Simulation summary

Pd4Bi3 (space group I4/mmm), (101) surface, 3.5 Å film / r2SCAN meta-GGA / surface energy: 0.69 J/m²
half-Heusler HoPdBi, (110) face, 4.7 Å film / r2SCAN meta-GGA / surface energy: 0.79 J/m²